Relaxed structures from a DFT study of these cases:
- a Si vacancy with added 3 H near the interface of Si3N4 on Si(001)
- a Si vacancy near the interface of Si3N4 on Si(001)

They can include metastable forms and reference structures, such as a clean host or a free molecule. Learned potentials proposed many of the starting structures, and made any amorphous part.

A periodic cell (H21N72Si162, charge +1), relaxed in HSE06:
255
Lattice="11.5491 0 0 0 11.5491 0 0.5542 0.4135 28.1478" pbc="T T T"
N 6.869 3.53 0.038
Si 6.553 8.944 0.035
N 11.412 5.008 0.12
N 6.543 10.631 0.121
H 0.093 5.983 0.264
N 4.044 3.937 0.474
N 4.154 0.222 0.578
Si 9.708 0.453 0.799
Si 9.923 4.553 0.987
Si 9.714 8.473 0.964
Si 2.491 3.455 1.15
Si 5.646 3.797 1.216
Si 2.548 11.515 1.239
Si 2.823 7.717 1.346
Si 5.641 11.407 1.413
Si 5.215 7.828 1.557
Si 9.966 2.363 2.216
Si 2.133 5.653 2.347
Si 9.776 6.392 2.374
Si 5.892 5.803 2.511
Si 9.636 10.205 2.484
Si 5.994 1.911 2.575
Si 2.174 9.634 2.582
Si 2.273 1.799 2.708
Si 5.72 9.674 2.933
Si 8.039 2.155 3.721
Si 0.192 6.051 3.697
Si 0.204 2.144 3.782
Si 7.882 6.048 3.77
Si 0.107 9.879 3.763
Si 3.974 5.767 3.887
Si 7.831 9.845 3.951
Si 4.153 1.925 4.056
Si 3.847 9.732 4.225
Si 0.191 4.104 5.102
Si 7.937 4.074 5.11
Si 0.18 7.923 5.134
Si 0.173 0.22 5.186
Si 7.901 0.266 5.221
Si 7.861 7.883 5.238
Si 4.057 3.923 5.3
Si 3.96 7.693 5.316
Si 4.014 0.119 5.495
Si 9.839 4.05 6.504
Si 9.823 7.856 6.541
Si 9.819 0.173 6.591
Si 2.071 4.026 6.555
Si 6.032 4.028 6.556
Si 2.031 7.843 6.607
Si 5.942 7.834 6.596
Si 2.019 0.199 6.682
Si 6.023 0.182 6.679
Si 9.824 2.143 7.903
Si 2.067 5.926 7.949
Si 9.833 5.942 7.915
Si 9.818 9.764 7.939
Si 2.049 2.149 7.979
Si 5.989 2.142 7.973
Si 5.983 5.927 7.957
Si 2.079 9.765 7.966
Si 5.983 9.753 7.967
Si 4.019 2.15 9.285
Si 7.925 2.142 9.302
Si 11.695 2.146 9.337
Si 7.919 5.942 9.293
Si 11.724 5.925 9.323
Si 4.02 5.952 9.277
Si 7.9 9.737 9.327
Si 11.727 9.74 9.34
Si 4.031 9.769 9.296
Si 4.035 0.18 10.584
Si 7.907 0.18 10.593
Si 11.728 0.171 10.612
Si 4.014 4.064 10.669
Si 7.905 4.058 10.691
Si 11.729 4.054 10.728
Si 4.03 7.843 10.687
Si 7.897 7.814 10.713
Si 11.743 7.81 10.728
Si 2.115 0.199 11.938
Si 5.968 0.215 11.914
Si 5.945 4.087 12.01
Si 9.818 11.671 11.961
Si 2.121 4.076 12.081
Si 9.815 4.073 12.079
Si 2.128 7.819 12.107
Si 5.95 7.801 12.065
Si 9.818 7.78 12.089
Si 6.03 9.834 13.231
Si 2.184 2.093 13.33
Si 5.917 2.138 13.279
Si 9.81 2.054 13.266
Si 9.811 9.762 13.348
Si 2.105 9.853 13.307
Si 5.894 5.899 13.537
Si 2.147 5.922 13.587
Si 9.79 5.921 13.571
Si 7.867 2.026 14.537
Si 4.105 9.942 14.506
Si 11.776 2.076 14.595
Si 7.886 9.716 14.678
Si 11.757 9.73 14.723
Si 4.07 2.232 14.752
Si 7.809 5.842 14.912
Si 11.743 5.93 14.939
Si 4.039 5.894 15.087
Si 11.301 11.731 15.826
Si 4.19 0.248 15.936
Si 7.887 11.708 15.907
Si 4.113 8.169 15.951
Si 7.844 3.745 16.086
Si 11.688 3.844 16.096
Si 7.764 7.856 16.154
Si 11.803 7.932 16.253
Si 3.983 3.815 16.574
H 2.891 0.265 16.669
H 9.623 9.805 17.108
Si 9.777 3.201 17.296
Si 9.723 8.317 17.319
Si 9.659 0.743 17.364
Si 2.325 8.542 17.36
Si 6.072 11.689 17.389
Si 5.879 8.503 17.456
Si 6.15 3.211 17.658
Si 1.765 3.437 17.739
H 1.926 1.087 18.004
N 2.094 10.091 18.197
N 6.042 10.117 18.163
H 2.944 10.639 18.16
N 6.275 1.537 18.456
N 1.507 1.853 18.517
N 2.728 7.335 18.541
N 5.61 7.354 18.723
N 9.784 4.019 18.882
H 6.365 6.689 18.851
H 11.553 7.204 18.938
H 6.712 10.064 18.936
N 6.626 4.322 18.953
N 1.283 4.611 18.963
N 3.987 5.061 19.447
Si 4.147 6.791 19.41
N 11.148 9.885 19.41
Si 9.959 11.147 19.453
Si 1.338 7.309 19.572
Si 9.832 8.713 19.625
Si 8.203 4.072 19.686
Si 1.267 10.135 19.747
Si 11.302 4.275 19.786
Si 0.773 1.409 20.063
N 8.778 10.082 20.139
Si 6.411 1.685 20.23
Si 5.343 4.279 20.202
N 10.679 0.871 20.267
Si 2.439 4.896 20.298
H 10.052 1.613 20.563
N 7.814 2.626 20.623
N 1.634 8.729 20.553
N 5.09 2.683 20.701
N 0.49 2.962 20.682
N 1.643 11.55 20.722
N 1.728 6.334 20.868
H 4.013 10.221 20.888
N 9.292 7.766 20.988
N 8.374 5.056 21.095
H 6.114 8.618 21.108
N 4.147 7.155 21.177
N 10.925 5.083 21.293
N 5.993 0.56 21.514
Si 2.577 7.728 21.543
H 6.518 5.753 21.609
Si 8.356 9.218 21.613
N 5.763 5.084 21.668
Si 9.576 6.161 21.702
N 6.631 9.233 21.731
N 3.084 4.365 21.825
N 3.994 10.395 21.891
Si 8.294 3.595 22.006
Si 11.237 3.51 22.072
Si 4.878 1.785 22.168
Si 4.273 5.692 22.22
Si 2.652 11.472 22.211
Si 5.705 10.575 22.305
N 3.161 1.571 22.364
N 9.776 2.773 22.38
H 11.599 8.745 22.496
H 11.009 11.583 22.812
Si 2.497 3.102 22.851
N 11.306 7.954 23.055
N 2.413 8.078 23.126
N 0.814 3.05 23.23
N 8.975 9.545 23.233
N 9.267 6.431 23.425
N 7.998 3.812 23.713
N 5.434 2.025 23.82
Si 9.819 8.088 23.837
N 2.076 10.841 23.78
N 10.882 11.54 23.82
N 8.22 0.947 23.868
Si 9.105 2.415 23.912
N 4.214 5.941 23.922
Si 1.107 7.425 23.945
N 6.057 10.818 24.01
N 1.36 5.785 24.118
Si 9.225 11.084 24.19
H 4.416 7.927 24.263
Si 2.659 9.259 24.316
N 3.078 3.519 24.386
Si 6.586 0.878 24.453
Si 8.386 5.33 24.491
H 0.605 5.278 24.57
N 4.292 8.837 24.696
Si 2.828 5.193 24.761
Si 0.795 11.547 24.771
Si 11.986 2.747 24.855
N 7.034 6.293 24.899
Si 5.486 5.636 25.028
N 10.279 2.526 25.074
Si 4.463 2.786 25.078
N 1.399 8.446 25.324
Si 5.557 9.768 25.297
N 1.296 1.485 25.537
N 10.094 8.405 25.555
N 5.229 4.135 25.795
N 11.947 4.082 25.921
N 8.8 10.834 25.86
N 9.117 4.897 26.017
N 11.889 10.721 26.144
N 6.573 1.005 26.193
N 3.926 1.719 26.319
Si 10.303 3.731 26.26
N 6.978 8.834 26.288
Si 11.657 9.047 26.258
Si 8.815 9.224 26.358
N 2.814 5.329 26.5
Si 6.762 7.069 26.453
N 4.753 10.572 26.534
N 5.186 6.512 26.573
Si 2.31 1.71 26.947
Si 5.04 0.625 27.009
H 4.031 10.036 26.992
Si 7.996 11.933 27.038
Si 4.44 5.054 27.079
Si 1.422 4.563 27.177
H 10.232 3.247 27.639
Si 8.583 5.087 27.687
N 7.782 6.583 27.702
Si 11.993 11.078 27.824
N 9.027 1.318 27.91
N 2.07 3.173 27.948
N 11.595 9.258 28.022
N 2.033 11.88 28.002
H 7.763 2.978 28.128
H 8.377 7.316 28.075
H 2.995 8.315 28.065
N 8.836 8.997 28.065

A periodic cell (H21N72Si162, charge +1), relaxed in HSE06:
255
Lattice="11.5491 0 0 0 11.5491 0 0.5542 0.4135 28.1478" pbc="T T T"
N 6.831 3.536 0.034
Si 6.553 8.948 0.035
N 11.379 5.037 0.11
N 6.531 10.634 0.125
H 0.031 6.017 0.264
N 4.014 3.987 0.449
N 4.13 0.229 0.556
Si 9.696 0.448 0.809
Si 9.737 8.463 0.925
Si 9.904 4.542 0.992
Si 2.463 3.497 1.143
Si 5.609 3.81 1.214
Si 2.523 11.533 1.226
Si 2.811 7.715 1.365
Si 5.612 11.409 1.408
Si 5.21 7.824 1.565
Si 9.95 2.347 2.237
Si 2.108 5.656 2.377
Si 9.762 6.373 2.387
Si 5.873 5.794 2.535
Si 9.637 10.173 2.479
Si 5.962 1.91 2.577
Si 2.155 9.64 2.585
Si 2.251 1.814 2.696
Si 5.702 9.671 2.938
Si 8.011 2.124 3.739
Si 0.162 6.013 3.739
Si 0.186 2.112 3.809
Si 7.868 6.013 3.799
Si 0.091 9.841 3.792
Si 3.953 5.739 3.913
Si 7.822 9.806 3.957
Si 4.123 1.897 4.065
Si 3.829 9.703 4.236
Si 0.153 0.18 5.221
Si 7.884 0.222 5.245
Si 7.917 4.029 5.151
Si 0.16 4.055 5.156
Si 0.149 7.88 5.181
Si 4.028 3.884 5.323
Si 3.933 7.663 5.34
Si 7.838 7.845 5.269
Si 3.99 0.086 5.512
Si 9.797 0.117 6.636
Si 2.052 3.966 6.602
Si 5.998 3.967 6.589
Si 9.806 3.977 6.577
Si 2.01 7.785 6.649
Si 5.914 7.779 6.631
Si 9.788 7.793 6.601
Si 2.003 0.141 6.72
Si 5.999 0.127 6.709
Si 2.034 2.082 8.032
Si 5.956 2.082 8.017
Si 9.793 2.058 7.995
Si 2.044 5.864 8
Si 5.944 5.86 7.992
Si 9.79 5.869 7.993
Si 2.058 9.702 8.012
Si 5.951 9.694 8.007
Si 9.787 9.703 7.999
Si 3.995 5.87 9.338
Si 7.864 2.044 9.386
Si 3.999 2.061 9.358
Si 11.696 2.054 9.414
Si 7.85 5.837 9.365
Si 11.705 5.843 9.386
Si 4.006 9.69 9.354
Si 7.856 9.657 9.385
Si 11.709 9.662 9.393
Si 3.994 3.979 10.743
Si 4.003 11.631 10.67
Si 7.805 11.624 10.692
Si 11.729 11.618 10.698
Si 7.861 3.951 10.793
Si 11.728 3.968 10.802
Si 7.834 7.719 10.767
Si 11.724 7.73 10.79
Si 4.002 7.758 10.753
Si 9.763 11.624 11.965
Si 5.891 3.912 12.133
Si 9.809 3.992 12.148
Si 9.766 7.692 12.109
Si 2.119 11.607 12.066
Si 5.872 11.576 12.089
Si 2.121 3.973 12.182
Si 2.112 7.723 12.186
Si 5.901 7.689 12.163
Si 9.803 1.974 13.322
Si 9.692 9.698 13.283
Si 5.808 1.948 13.447
Si 2.147 1.974 13.428
Si 5.874 9.635 13.487
Si 2.088 9.7 13.471
Si 5.918 5.768 13.602
Si 9.837 5.865 13.632
Si 2.183 5.836 13.684
Si 7.841 1.939 14.568
Si 11.568 9.769 14.614
Si 11.733 1.979 14.662
Si 7.867 9.663 14.736
Si 3.975 9.567 14.941
Si 3.939 1.894 14.972
Si 7.859 5.756 14.957
Si 11.796 5.931 15.057
Si 4.109 5.693 15.179
Si 11.521 11.648 16.024
Si 7.802 11.659 15.973
Si 7.874 3.663 16.109
Si 11.726 3.779 16.131
Si 7.941 7.783 16.165
Si 11.75 8.1 16.222
Si 3.907 11.467 16.334
Si 4.308 7.69 16.515
H 2.39 8.772 16.522
Si 4.017 3.645 16.608
N 1.571 8.968 17.115
Si 9.635 0.662 17.335
Si 9.81 3.151 17.327
H 9.582 9.779 17.293
Si 1.731 10.814 17.311
Si 9.795 8.288 17.421
Si 6.018 11.592 17.487
Si 6.24 8.405 17.604
Si 6.186 3.14 17.681
Si 1.836 3.425 17.759
H 0.73 7.084 18.145
N 3.535 7.45 18.091
N 6.253 10.043 18.257
H 2.43 1.227 18.438
N 6.286 1.482 18.505
N 1.697 1.886 18.669
Si 1.95 7.766 18.718
N 9.809 4.067 18.876
N 6.669 4.278 18.949
N 1.321 4.638 18.909
N 6.103 7.327 18.954
H 6.966 10.08 18.993
N 4.104 5.143 19.4
Si 4.532 6.832 19.386
Si 9.956 11.159 19.44
H 6.922 7.01 19.451
N 11.189 9.879 19.602
Si 1.285 10.342 19.575
Si 8.241 4.087 19.678
Si 11.337 4.403 19.743
Si 9.845 8.722 19.705
N 2.324 9.106 19.906
Si 0.713 1.549 20.054
Si 2.482 5.187 20.102
Si 6.443 1.72 20.242
Si 5.392 4.322 20.188
N 1.88 6.772 20.233
N 8.79 10.105 20.167
N 10.663 0.915 20.257
H 10.003 1.667 20.446
N 7.86 2.64 20.633
N 0.413 3.061 20.648
N 5.129 2.744 20.711
H 3.953 10.315 20.915
N 1.453 11.627 20.944
N 9.21 7.793 21.02
N 8.392 5.083 21.095
N 4.25 7.284 21.119
H 6.088 8.715 21.097
Si 2.671 7.974 21.17
N 10.98 5.223 21.268
H 0.608 11.351 21.456
N 6.033 0.638 21.551
Si 8.325 9.264 21.635
N 2.944 4.645 21.724
N 5.736 5.144 21.673
H 6.535 5.76 21.689
Si 9.575 6.21 21.711
N 6.607 9.305 21.744
N 4.004 10.553 21.905
Si 8.297 3.63 22.007
Si 11.22 3.626 22.046
Si 4.925 1.877 22.178
Si 4.251 5.843 22.164
N 3.184 1.739 22.3
Si 5.722 10.661 22.316
Si 2.735 11.643 22.317
N 9.791 2.856 22.4
H 11.441 8.844 22.425
Si 2.487 3.296 22.741
N 2.29 8.302 22.778
H 10.88 0.43 22.874
N 11.219 7.996 22.928
N 0.821 3.144 23.177
N 8.948 9.587 23.25
N 9.267 6.444 23.442
N 7.973 3.846 23.714
Si 1.102 7.529 23.709
N 5.432 2.078 23.836
Si 9.787 8.113 23.825
N 2.105 10.988 23.788
N 10.87 11.606 23.82
N 8.228 1.005 23.887
Si 9.106 2.48 23.924
N 4.193 6.076 23.883
N 1.375 5.907 24.014
N 6.062 10.881 24.018
Si 2.646 9.343 24.125
H 4.387 7.967 24.18
Si 9.212 11.127 24.206
N 3.096 3.641 24.289
Si 6.589 0.934 24.474
H 0.597 5.45 24.485
Si 8.367 5.355 24.501
N 4.262 8.908 24.549
Si 2.814 5.307 24.716
Si 12.005 2.853 24.81
Si 0.787 11.643 24.772
N 7.023 6.334 24.892
Si 5.455 5.722 24.998
N 10.305 2.598 25.056
Si 4.434 2.865 25.051
N 1.386 8.537 25.106
Si 5.517 9.803 25.257
N 1.287 1.58 25.519
N 10.106 8.445 25.521
N 5.193 4.217 25.761
N 11.952 4.2 25.859
N 8.795 10.864 25.868
N 9.093 4.914 26.028
N 11.905 10.76 26.109
N 6.563 1.04 26.21
Si 10.326 3.794 26.249
Si 11.687 9.079 26.167
N 3.908 1.786 26.296
N 6.969 8.863 26.274
Si 8.816 9.247 26.346
N 2.789 5.405 26.462
N 5.158 6.588 26.549
Si 6.751 7.105 26.45
N 4.71 10.61 26.488
Si 2.293 1.771 26.941
H 3.98 10.084 26.947
Si 5.009 0.664 26.985
Si 7.981 0.403 27.056
Si 4.414 5.124 27.058
Si 1.407 4.634 27.151
H 10.319 3.271 27.618
Si 8.551 5.091 27.697
N 7.755 6.593 27.702
Si 11.986 11.089 27.799
N 9.02 1.336 27.92
N 2.046 3.236 27.922
N 11.609 9.256 27.95
N 8.84 9 28.046
N 2.014 11.924 27.978
H 7.734 2.987 28.137
H 8.356 7.317 28.082
H 2.982 8.292 28.082

A periodic cell (H21N72Si162, net moment 1 μB), relaxed in HSE06:
255
Lattice="11.5491 0 0 0 11.5491 0 0.5542 0.4135 28.1478" pbc="T T T"
N 6.868 3.534 0.036
Si 6.554 8.945 0.032
N 11.41 5.01 0.12
N 6.543 10.632 0.12
H 0.096 5.982 0.271
N 4.043 3.938 0.474
N 4.152 0.223 0.577
Si 9.706 0.454 0.799
Si 9.921 4.554 0.986
Si 9.714 8.475 0.961
Si 2.489 3.456 1.149
Si 5.645 3.798 1.216
Si 2.545 11.516 1.236
Si 2.823 7.717 1.345
Si 5.639 11.408 1.411
Si 5.215 7.829 1.555
Si 9.964 2.363 2.217
Si 2.132 5.654 2.348
Si 9.775 6.392 2.374
Si 5.891 5.804 2.512
Si 9.636 10.204 2.483
Si 5.992 1.91 2.574
Si 2.172 9.634 2.579
Si 2.27 1.799 2.706
Si 5.719 9.674 2.932
Si 8.037 2.152 3.723
Si 0.19 6.05 3.699
Si 0.202 2.142 3.784
Si 7.881 6.046 3.772
Si 0.106 9.877 3.764
Si 3.972 5.765 3.889
Si 7.83 9.842 3.951
Si 4.15 1.923 4.055
Si 3.844 9.73 4.223
Si 0.189 4.101 5.105
Si 7.935 4.071 5.113
Si 0.178 7.921 5.137
Si 0.172 0.216 5.189
Si 7.9 0.263 5.223
Si 7.86 7.881 5.24
Si 4.053 3.919 5.3
Si 3.957 7.694 5.316
Si 4.011 0.116 5.494
Si 9.837 4.045 6.509
Si 9.821 7.852 6.545
Si 9.818 0.168 6.594
Si 2.069 4.021 6.56
Si 6.028 4.021 6.557
Si 2.029 7.84 6.611
Si 5.937 7.832 6.596
Si 2.018 0.195 6.686
Si 6.02 0.176 6.68
Si 9.824 2.137 7.908
Si 9.829 5.938 7.919
Si 9.817 9.759 7.945
Si 2.047 2.144 7.984
Si 5.986 2.135 7.974
Si 2.063 5.923 7.954
Si 5.976 5.923 7.952
Si 5.981 9.749 7.971
Si 2.076 9.76 7.972
Si 4.019 2.141 9.29
Si 7.922 2.132 9.304
Si 11.694 2.137 9.345
Si 4.018 5.946 9.28
Si 7.907 5.936 9.288
Si 11.72 5.919 9.329
Si 7.897 9.732 9.332
Si 11.725 9.735 9.349
Si 4.029 9.765 9.303
Si 4.031 0.174 10.595
Si 7.91 0.172 10.602
Si 11.727 0.164 10.626
Si 11.725 4.047 10.733
Si 4.012 4.057 10.672
Si 7.9 4.053 10.684
Si 4.025 7.836 10.693
Si 7.891 7.803 10.713
Si 11.734 7.804 10.737
Si 5.968 0.207 11.919
Si 2.116 0.191 11.956
Si 5.946 4.075 12.011
Si 9.816 11.663 11.977
Si 2.122 4.061 12.084
Si 9.802 4.056 12.072
Si 2.123 7.815 12.112
Si 5.947 7.8 12.071
Si 9.802 7.775 12.094
Si 6.028 9.831 13.246
Si 5.926 2.129 13.288
Si 9.833 2.055 13.272
Si 2.085 9.839 13.324
Si 2.171 2.088 13.35
Si 9.819 9.745 13.359
Si 5.905 5.89 13.535
Si 2.145 5.91 13.583
Si 9.79 5.902 13.56
Si 7.88 2.012 14.536
Si 4.093 9.936 14.513
Si 11.76 2.03 14.609
Si 7.889 9.723 14.688
Si 11.731 9.758 14.733
Si 4.074 2.202 14.754
Si 7.819 5.834 14.918
Si 11.74 5.904 14.933
Si 4.048 5.883 15.075
Si 4.146 8.153 15.945
Si 7.874 11.71 15.933
Si 11.535 11.731 15.983
Si 4.17 11.777 15.969
Si 7.859 3.731 16.085
Si 11.698 3.816 16.091
Si 7.787 7.853 16.157
Si 11.831 7.913 16.216
Si 3.993 3.807 16.559
H 2.853 0.302 16.658
H 9.66 9.798 17.098
Si 9.677 0.702 17.321
Si 9.788 3.167 17.298
Si 9.759 8.309 17.313
Si 2.357 8.504 17.352
Si 6.058 11.677 17.391
Si 5.905 8.497 17.461
H 1.805 10.73 17.542
Si 6.157 3.202 17.652
Si 1.782 3.449 17.743
H 2.162 1.157 18.147
N 2.1 10.019 18.207
N 6.084 10.103 18.167
N 6.269 1.534 18.461
N 1.611 1.887 18.583
N 2.755 7.335 18.556
N 5.635 7.34 18.729
H 6.368 6.643 18.81
N 9.787 4.013 18.884
H 11.579 7.238 18.929
H 6.806 10.061 18.893
N 6.628 4.318 18.952
N 1.283 4.634 18.959
Si 4.169 6.79 19.416
Si 9.954 11.178 19.44
N 3.992 5.063 19.458
N 11.142 9.913 19.466
Si 1.357 7.32 19.571
Si 9.835 8.738 19.622
Si 8.207 4.071 19.68
Si 1.274 10.133 19.747
Si 11.304 4.29 19.78
Si 0.793 1.425 20.075
N 8.766 10.099 20.135
Si 6.41 1.685 20.225
Si 5.349 4.276 20.201
N 10.692 0.901 20.257
Si 2.438 4.902 20.299
H 10.065 1.667 20.472
N 1.675 8.739 20.546
N 7.811 2.631 20.628
N 5.09 2.683 20.705
N 0.495 2.984 20.687
N 1.639 11.552 20.734
N 1.736 6.345 20.874
H 4.013 10.239 20.882
N 9.293 7.782 20.989
N 8.372 5.064 21.088
H 6.129 8.649 21.077
N 4.163 7.152 21.187
N 10.923 5.101 21.289
N 5.995 0.565 21.519
Si 2.597 7.733 21.543
H 6.514 5.756 21.605
Si 8.357 9.233 21.604
N 5.77 5.075 21.674
Si 9.57 6.173 21.69
N 6.632 9.235 21.738
N 3.082 4.369 21.831
N 3.995 10.399 21.889
Si 8.287 3.606 22.003
Si 11.234 3.529 22.069
Si 4.877 1.787 22.166
Si 4.279 5.688 22.219
Si 2.651 11.474 22.205
Si 5.705 10.578 22.3
N 3.159 1.575 22.371
N 9.774 2.797 22.385
H 11.6 8.744 22.477
Si 2.494 3.106 22.85
H 11.008 11.601 22.809
N 11.309 7.966 23.055
N 2.418 8.082 23.128
N 0.81 3.06 23.231
N 8.974 9.556 23.232
N 9.264 6.441 23.421
N 7.99 3.822 23.715
N 5.433 2.029 23.822
Si 9.817 8.098 23.827
N 2.079 10.846 23.783
N 10.882 11.549 23.817
N 8.22 0.956 23.87
Si 9.101 2.427 23.909
N 4.215 5.942 23.923
Si 1.109 7.432 23.94
N 6.058 10.822 24.01
N 1.359 5.793 24.121
Si 9.225 11.092 24.185
H 4.418 7.934 24.258
Si 2.66 9.264 24.315
N 3.074 3.521 24.388
Si 6.585 0.882 24.45
Si 8.386 5.339 24.485
H 0.603 5.285 24.569
N 4.293 8.839 24.7
Si 2.827 5.197 24.759
Si 0.795 11.551 24.767
Si 11.982 2.751 24.852
N 7.032 6.297 24.901
Si 5.485 5.638 25.028
N 10.274 2.531 25.076
Si 4.461 2.789 25.077
N 1.4 8.45 25.324
Si 5.558 9.773 25.294
N 1.292 1.489 25.537
N 10.094 8.409 25.551
N 5.228 4.136 25.797
N 11.945 4.085 25.922
N 8.8 10.839 25.858
N 9.117 4.906 26.015
N 11.886 10.726 26.141
N 6.572 1.008 26.193
N 3.924 1.721 26.319
Si 10.301 3.737 26.258
N 6.979 8.838 26.287
Si 11.656 9.051 26.253
Si 8.815 9.228 26.354
N 2.813 5.332 26.5
Si 6.761 7.072 26.453
N 4.754 10.574 26.533
N 5.186 6.513 26.576
Si 2.308 1.713 26.944
Si 5.038 0.628 27.007
H 4.03 10.038 26.988
Si 7.995 11.935 27.036
Si 4.439 5.056 27.079
Si 1.421 4.566 27.176
H 10.226 3.253 27.637
Si 8.582 5.091 27.685
N 7.781 6.587 27.703
Si 11.991 11.081 27.82
N 9.024 1.32 27.911
N 2.068 3.175 27.947
N 11.594 9.261 28.018
N 2.031 11.882 28
H 7.763 2.981 28.127
H 8.379 7.319 28.073
H 2.994 8.312 28.064
N 8.837 9 28.062
